DFT results

[transition-state theory on HSE06-D3(BJ)//r2SCAN+rVV10] non-crystalline SiO2 with 4.1 surface OH groups per square nanometer, trimethylaluminium adsorbed on a full inhibitor layer of acetic acid (bound by AcOH + OH* → C2H3O2* + H2O; 3.4 per nm²), 1.45 nm² periodic slab model (remark: not checked against measurements; one patch of a glass that a learned potential made; the slab has a lower form; with estimated vibrations): activation energy of non-dissociative desorption at 250 °C (Arrhenius) = 1.15 eV, log10 of the first-order rate constant for molecular desorption in s⁻¹ at 150 °C = 5.1, log10 of the first-order rate constant for molecular desorption in s⁻¹ at 250 °C = 7.8, log10 of the first-order rate constant for molecular desorption in s⁻¹ at 350 °C = 9.5
[transition-state theory on r2SCAN+rVV10] clean Mo(110), TaCl5 adsorbed on a full inhibitor layer of aniline (bound by aniline → C6H6N* + ½ H2; 2.6 per nm²), less one molecule per cell,, 1.54 nm² periodic slab model (remark: not checked against measurements; with estimated vibrations): activation energy of non-dissociative desorption at 400 °C (Arrhenius) = 3.74 eV, log₁₀ of the Arrhenius prefactor for desorption of the intact molecule, in s⁻¹, at 400 °C = 17.6, log10 of the first-order rate constant for molecular desorption in s⁻¹ at 250 °C = -18.4, log10 of the first-order rate constant for molecular desorption in s⁻¹ at 400 °C = -10.3, log10 of the first-order rate constant for molecular desorption in s⁻¹ at 550 °C = -5.3
[transition-state theory on r2SCAN+rVV10] non-crystalline Al2O3 with 7.2 surface OH groups per square nanometer, tricarbonyl(cycloheptatriene)molybdenum adsorbed on a full inhibitor layer of butylphosphonic acid (bound by BuPO3H2 + OH* → PC4H10O3* + H2O; 5.4 per nm²), 1.11 nm² periodic slab model (remark: not checked against measurements; one patch of a glass that a learned potential made; the reference layer relaxed to a lower form; the slab has a lower form; with estimated vibrations): activation energy of non-dissociative desorption at 250 °C (Arrhenius) = 0.66 eV, log₁₀ of the Arrhenius prefactor for desorption of the intact molecule, in s⁻¹, at 250 °C = 17.9, log10 of the first-order rate constant for molecular desorption in s⁻¹ at 150 °C = 10.1, log10 of the first-order rate constant for molecular desorption in s⁻¹ at 250 °C = 11.6, log10 of the first-order rate constant for molecular desorption in s⁻¹ at 350 °C = 12.6
[transition-state theory on optB88-vdW//r2SCAN+rVV10] clean Ru(0001), (cyclopentadienyl)tris(dimethylamido)hafnium adsorbed on a full inhibitor layer of thiophene (bound by thiophene → C4H4S*; 2.5 per nm²), less one molecule per cell,, 1.57 nm² periodic slab model (remark: not checked against measurements; with estimated vibrations): activation energy of non-dissociative desorption at 250 °C (Arrhenius) = 1.33 eV, log10 of the first-order rate constant for molecular desorption in s⁻¹ at 150 °C = 8.0, log10 of the first-order rate constant for molecular desorption in s⁻¹ at 250 °C = 11.1, log10 of the first-order rate constant for molecular desorption in s⁻¹ at 350 °C = 13.1
[transition-state theory on ωB97M-V//r2SCAN+rVV10] β-Si3N4(0001) with 6.0 OH and 6.0 NH per nm², bis(tert-butylimido)bis(dimethylamido)molybdenum adsorbed, 1.50 nm² cell (remark: not checked against measurements; the slab has a lower form): activation energy of non-dissociative desorption at 250 °C (Arrhenius) = 1.04 eV, log10 of the first-order rate constant for molecular desorption in s⁻¹ at 150 °C = 8.0, log10 of the first-order rate constant for molecular desorption in s⁻¹ at 250 °C = 10.3, log10 of the first-order rate constant for molecular desorption in s⁻¹ at 350 °C = 11.9, log10 of the first-order rate constant for molecular desorption in s⁻¹ at 450 °C = 13.1
[transition-state theory on optB88-vdW//r2SCAN+rVV10] amorphous HfO2 with 6.7 OH per nm², H2O adsorbed on a full inhibitor layer of pyrrole (bound by pyrrole + OH* → C4H4N* + H2O; 3.3 per nm²), 1.19 nm² cell (remark: r2SCAN+rVV10 missed its lab check on layers' densities and losses; one patch of a glass that a learned potential made): activation energy of non-dissociative desorption at 250 °C (Arrhenius) = 0.90 eV, log10 of the first-order rate constant for molecular desorption in s⁻¹ at 150 °C = 5.7, log10 of the first-order rate constant for molecular desorption in s⁻¹ at 250 °C = 7.8, log10 of the first-order rate constant for molecular desorption in s⁻¹ at 350 °C = 9.1, log10 of the first-order rate constant for molecular desorption in s⁻¹ at 450 °C = 10.1
[transition-state theory on HSE06-D3(BJ)//r2SCAN+rVV10] non-crystalline Ta2O5 with 4.7 surface OH groups per square nanometer, tetrakis(dimethylamido)hafnium adsorbed on a full inhibitor layer of butanethiol (bound by BuSH + OH* → C4H9S* + H2O; 3.1 per nm²), 1.27 nm² periodic slab model (remark: not checked against measurements; one patch of a glass that a learned potential made; the slab has a lower form; with estimated vibrations): activation energy of non-dissociative desorption at 250 °C (Arrhenius) = 1.24 eV, log10 of the first-order rate constant for molecular desorption in s⁻¹ at 150 °C = 9.0, log10 of the first-order rate constant for molecular desorption in s⁻¹ at 250 °C = 11.8
[transition-state theory on r2SCAN+rVV10] bare W(110), butanethiol adsorbed, 1.13 nm² cell: activation energy of non-dissociative desorption at 250 °C (Arrhenius) = 2.08 eV, log₁₀ of the Arrhenius prefactor for desorption of the intact molecule, in s⁻¹, at 250 °C = 18.3, log10 of the first-order rate constant for molecular desorption in s⁻¹ at 150 °C = -6.5, log10 of the first-order rate constant for molecular desorption in s⁻¹ at 250 °C = -1.8, log10 of the first-order rate constant for molecular desorption in s⁻¹ at 350 °C = 1.4, log10 of the first-order rate constant for molecular desorption in s⁻¹ at 450 °C = 3.7
[transition-state theory on ωB97M-V//r2SCAN+rVV10] non-crystalline TiO2 with 4.1 surface OH groups per square nanometer, tricarbonyl(trimethylenemethane)ruthenium adsorbed on a full inhibitor layer of acetylacetone (enol) (bound by Hacac + OH* → C5H7O2* + H2O; 2.0 per nm²), less one molecule per cell,, 1.46 nm² periodic slab model (remark: not checked against measurements; one patch of a glass that a learned potential made; with estimated vibrations): activation energy of non-dissociative desorption at 250 °C (Arrhenius) = 0.74 eV, log10 of the first-order rate constant for molecular desorption in s⁻¹ at 150 °C = 8.7, log10 of the first-order rate constant for molecular desorption in s⁻¹ at 250 °C = 10.4, log10 of the first-order rate constant for molecular desorption in s⁻¹ at 350 °C = 11.6
[transition-state theory on optB88-vdW//r2SCAN+rVV10] bare TiN(100) slab, bis(ethylcyclopentadienyl)ruthenium adsorbed on a full inhibitor layer of isopropanol (bound by iPrOH → C3H7O* + ½ H2; 5.0 per nm²), less one molecule per cell,, 1.78 nm² periodic slab model (remark: not checked against measurements; with estimated vibrations): activation energy of non-dissociative desorption at 250 °C (Arrhenius) = 0.86 eV, log10 of the first-order rate constant for molecular desorption in s⁻¹ at 150 °C = 7.9, log10 of the first-order rate constant for molecular desorption in s⁻¹ at 250 °C = 9.9, log10 of the first-order rate constant for molecular desorption in s⁻¹ at 350 °C = 11.2
[transition-state theory on ωB97M-V//r2SCAN+rVV10] H-terminated Si(100)-(2×1), one H per surface dimer atom, bis(cyclopentadienyl)ruthenium adsorbed, 1.18 nm² periodic slab model (remark: not checked against measurements): activation energy of non-dissociative desorption at 250 °C (Arrhenius) = 0.56 eV, log10 of the first-order rate constant for molecular desorption in s⁻¹ at 150 °C = 9.6, log10 of the first-order rate constant for molecular desorption in s⁻¹ at 250 °C = 10.9, log10 of the first-order rate constant for molecular desorption in s⁻¹ at 350 °C = 11.7, log10 of the first-order rate constant for molecular desorption in s⁻¹ at 450 °C = 12.3
[transition-state theory on optB88-vdW//r2SCAN+rVV10] clean Cu(111), methanesulfonic acid adsorbed, 0.88 nm² periodic slab model (remark: not checked against measurements): activation energy of non-dissociative desorption at 250 °C (Arrhenius) = 0.52 eV, log10 of the first-order rate constant for molecular desorption in s⁻¹ at 150 °C = 10.4, log10 of the first-order rate constant for molecular desorption in s⁻¹ at 250 °C = 11.6, log10 of the first-order rate constant for molecular desorption in s⁻¹ at 350 °C = 12.4, log10 of the first-order rate constant for molecular desorption in s⁻¹ at 450 °C = 12.9